{"formula": "wurtzite AlN", "sg": "P63mc", "case": "Be on Al's site next to S on N's site, charge +1, spin 1/2, about Cs symmetry, nucleus: Al with 4 N at 1.89 to 1.90 Å, 1.9 Å from the atom with the most spin", "xc": "r2SCAN on HSE06 geometries", "remark": "the isotropic part lacks core polarization", "²⁷Al isotropic hyperfine coupling constant [MHz]": -26.7, "²⁷Al anisotropic hyperfine constant b (A∥ = a + 2b) [MHz]": 0.57}
{"formula": "amorphous In-Ga-Zn oxide (In:Ga:Zn = 5:1:3)", "case": "O atom (of a hydroxyl; neighbours In at 2.21 Å (which has 6 O), In at 2.24 Å (5 O), In at 2.37 Å (6 O); H at 0.992 Å; 0.99 Å from the defect) at interstitial H (charge +1; as a hydroxyl; nearest metals Ga at 2.5 Å, In at 2.6 Å, In at 2.6 Å, In at 2.9 Å and In at 3.1 Å), 1 eV broadening, energy scale calibrated to ZnO's measured peak", "xc": "LAK with a full core hole on r2SCAN geometries", "remark": "such values missed their lab check; a learned potential made the glass", "leading-edge position of the O K-edge XAS at σ_abs = 0.25 Mb [eV]": 533.13, "O K-edge absorption centroid position in the 528–548 eV window [eV]": 539.40, "photon energy of the 1st of 3 absorption maxima at the oxygen K edge [eV]": 535.1, "energy of the 2nd of 3 peaks in the O K-edge XANES [eV]": 538.9, "E_peak (O K-edge absorption, peak 3 of 3) [eV]": 546.7}
{"formula": "the reaction WOF* → WF* + O* on Si-terminated tetragonal WSi2(112) precovered with 9.6 F per nm²", "case": "1.24 nm² cell", "xc": "r2SCAN+rVV10//rev-vdW-DF2", "remark": "the same calculation in rev-vdW-DF2 missed its lab check on clean surfaces' barriers; the barrier may be too high, as the path starts above the reactants' lowest state; the surface itself rearranges; may include a further rebuilding of the surface", "change in transition-state energy from the clean surface, with both energies relative to the gas [eV]": 0.90}
{"formula": "V_O–2H complex near the o-Hf0.5Zr0.5O2(100)/a-SiO2 interface", "case": "5.9 Å from interface 1, on the orthorhombic Hf0.5Zr0.5O2 side", "xc": "HSE06 hybrid DFT", "remark": "one site in one model; a broken-symmetry spin state", "net spin magnetic moment in charge state -2 [μ_B]": 0.00, "Hirshfeld spin on the main spin-bearing atom, Zr, q = -2 [μ_B]": -0.42}